compound & symmetry & case & theory & Seebeck coefficient at room temperature and a carrier concentration of 1e+18 cm⁻³ [uV/K] & Seebeck coefficient at room temperature and a carrier concentration of 1e+19 cm⁻³ [uV/K] & Seebeck coefficient at room temperature and a carrier concentration of 1e+20 cm⁻³ [uV/K] & Seebeck coefficient at room temperature and a carrier concentration of 1e+21 cm⁻³ [uV/K] \\
\hline
Ga2Ti2O7 & P2_1/c, no. 14 & CB electrons & r2SCAN + spin-orbit coupling & -731 & -532 & -335 & -144 \\